{"compound": "Li2Co3F8", "space_group": "C2/m", "method": "r2SCAN+U", "nearest neighbours (Li–F) [Å]": 1.87, "nearest neighbours (Co–F) [Å]": 2.01}
{"compound": "Na3Nd2TmTe6", "space_group": "C2/m", "method": "r2SCAN+rVV10", "nearest neighbours (Tm–Te) [Å]": 3.06, "nearest neighbours (Nd–Te) [Å]": 3.16, "nearest neighbours (Na–Te) [Å]": 3.19}
{"compound": "Rb2KCaCl5", "space_group": "Immm", "method": "r2SCAN+rVV10", "nearest neighbours (Ca–Cl) [Å]": 2.58, "nearest neighbours (Rb–Cl) [Å]": 3.20, "nearest neighbours (K–Cl) [Å]": 3.72}
{"compound": "CaMgAu6", "space_group": "Pmm2", "method": "DFT-r2SCAN", "nearest neighbours (Au–Au) [Å]": 2.83, "nearest neighbours (Mg–Au) [Å]": 2.90, "nearest neighbours (Ca–Au) [Å]": 2.96}
{"compound": "KLi2AsSe4", "space_group": "I-42m", "method": "r2SCAN+rVV10", "nearest neighbours (As–Se) [Å]": 2.32, "nearest neighbours (Li–Se) [Å]": 2.62, "nearest neighbours (K–Se) [Å]": 3.26}
{"compound": "SrAu4Cd2", "space_group": "I4/mmm", "method": "DFT-r2SCAN", "nearest neighbours (Cd–Cd) [Å]": 2.80, "nearest neighbours (Au–Au) [Å]": 2.82, "nearest neighbours (Sr–Au) [Å]": 3.14}
{"compound": "TiNbPt14", "space_group": "P4/mmm", "method": "DFT-r2SCAN", "nearest neighbours (Ti–Pt) [Å]": 2.74, "nearest neighbours (Nb–Pt) [Å]": 2.75, "nearest neighbours (Pt–Pt) [Å]": 2.75}
{"compound": "CsCaNpBr6", "space_group": "P-31c", "method": "r2SCAN+rVV10", "nearest neighbours (Ca–Br) [Å]": 2.89, "nearest neighbours (Np–Br) [Å]": 2.90, "nearest neighbours (Cs–Br) [Å]": 3.56}
{"compound": "ordered Cu4Te0.5S2.5", "space_group": "F-43m", "method": "DFT-r2SCAN", "nearest neighbours (Cu–S) [Å]": 2.25, "nearest neighbours (Cu–Te) [Å]": 2.53}
{"compound": "Ca2Ni2GaC", "space_group": "Immm", "method": "DFT-r2SCAN", "nearest neighbours (Ni–C) [Å]": 1.76, "nearest neighbours (Ni–Ga) [Å]": 2.37, "nearest neighbours (Ca–C) [Å]": 2.60}
{"compound": "monoclinic W18O49", "method": "r2SCAN+U", "nearest neighbours (W–O) [Å]": 1.78}
{"compound": "Rb9O2", "space_group": "P2_1/m", "method": "r2SCAN+rVV10", "nearest neighbours (Rb–O) [Å]": 2.68}
{"compound": "Sr3Rh4Si4", "space_group": "I-43m", "method": "DFT-r2SCAN", "nearest neighbours (Rh–Si) [Å]": 2.36, "nearest neighbours (Sr–Si) [Å]": 3.09}
{"compound": "AmZr7O16", "space_group": "P1", "method": "DFT-r2SCAN", "nearest neighbours (Zr–O) [Å]": 2.03, "nearest neighbours (Am–O) [Å]": 2.16}
{"compound": "Y2Pd4Zn3", "space_group": "Cmce", "method": "DFT-r2SCAN", "nearest neighbours (Pd–Zn) [Å]": 2.50, "nearest neighbours (Y–Pd) [Å]": 2.97}
{"compound": "Sr2CrTiO6", "space_group": "C2/m", "method": "r2SCAN+U", "nearest neighbours (Cr–O) [Å]": 1.89, "nearest neighbours (Ti–O) [Å]": 1.94, "nearest neighbours (Sr–O) [Å]": 2.69}
{"compound": "Zr(SeO4)2", "space_group": "Pnma", "method": "DFT-r2SCAN", "nearest neighbours (Se–O) [Å]": 1.59, "nearest neighbours (Zr–O) [Å]": 2.06}
{"compound": "Pd5Pt3", "space_group": "R-3m", "method": "DFT-r2SCAN", "nearest neighbours (Pd–Pd) [Å]": 2.77, "nearest neighbours (Pd–Pt) [Å]": 2.77, "nearest neighbours (Pt–Pt) [Å]": 2.77}
{"compound": "C14H14Cl2N2O4Pt", "space_group": "C2/c", "method": "r2SCAN+rVV10", "nearest neighbours (H–C) [Å]": 1.08, "nearest neighbours (C–O) [Å]": 1.22, "nearest neighbours (N–C) [Å]": 1.35, "nearest neighbours (C–C) [Å]": 1.38, "nearest neighbours (N–Pt) [Å]": 2.01, "nearest neighbours (Pt–Cl) [Å]": 2.31}
{"compound": "La4PdPt2", "space_group": "C2/m", "method": "DFT-r2SCAN", "nearest neighbours (Pd–Pt) [Å]": 2.94, "nearest neighbours (La–Pt) [Å]": 2.95}
{"compound": "Ti4Cu3Au", "space_group": "P4mm", "method": "DFT-r2SCAN", "nearest neighbours (Ti–Cu) [Å]": 2.62, "nearest neighbours (Cu–Cu) [Å]": 2.63, "nearest neighbours (Cu–Au) [Å]": 2.64, "nearest neighbours (Ti–Au) [Å]": 2.68}
{"compound": "CsYPuBr6", "space_group": "P-31c", "method": "r2SCAN+rVV10", "nearest neighbours (Y–Br) [Å]": 2.81, "nearest neighbours (Pu–Br) [Å]": 2.99, "nearest neighbours (Cs–Br) [Å]": 3.54}
{"compound": "Mn2CuAl3", "space_group": "Cmmm", "method": "DFT-r2SCAN", "nearest neighbours (Cu–Al) [Å]": 2.63, "nearest neighbours (Mn–Al) [Å]": 2.63}
{"compound": "Li2HfAl9", "space_group": "P4/mmm", "method": "DFT-r2SCAN", "nearest neighbours (Al–Al) [Å]": 2.81, "nearest neighbours (Li–Al) [Å]": 2.82, "nearest neighbours (Hf–Al) [Å]": 2.83}
{"compound": "PbB2S4", "space_group": "Cccm", "method": "DFT-r2SCAN", "nearest neighbours (B–S) [Å]": 1.92, "nearest neighbours (Pb–S) [Å]": 3.07}
{"compound": "TlMnTc2O8", "space_group": "C2/m", "method": "DFT-r2SCAN", "nearest neighbours (Tc–O) [Å]": 1.72, "nearest neighbours (Mn–O) [Å]": 2.02, "nearest neighbours (Tl–O) [Å]": 2.87}
{"compound": "Co2PtTe4", "space_group": "Fd-3m", "method": "DFT-r2SCAN", "nearest neighbours (Co–Te) [Å]": 2.55, "nearest neighbours (Pt–Te) [Å]": 2.57}
{"compound": "RbLiPbO3", "space_group": "P2_1/m", "method": "DFT-r2SCAN", "nearest neighbours (Li–O) [Å]": 1.91, "nearest neighbours (Pb–O) [Å]": 2.11, "nearest neighbours (Rb–O) [Å]": 2.94}
{"compound": "CaAgSb", "space_group": "P6_3mc", "method": "r2SCAN+rVV10", "nearest neighbours (Ag–Sb) [Å]": 2.81, "nearest neighbours (Ca–Ag) [Å]": 3.10}
{"compound": "Sr2RhCu3", "space_group": "Fmmm", "method": "DFT-r2SCAN", "nearest neighbours (Cu–Cu) [Å]": 2.40, "nearest neighbours (Rh–Cu) [Å]": 2.43, "nearest neighbours (Sr–Rh) [Å]": 3.20, "nearest neighbours (Sr–Cu) [Å]": 3.23}
{"compound": "Fe3RhSb8", "space_group": "P2/m", "method": "DFT-r2SCAN", "nearest neighbours (Fe–Sb) [Å]": 2.58, "nearest neighbours (Rh–Sb) [Å]": 2.64}
{"compound": "Dy2B4O9", "space_group": "P-1", "method": "DFT-r2SCAN", "nearest neighbours (B–O) [Å]": 1.36, "nearest neighbours (Dy–O) [Å]": 2.25}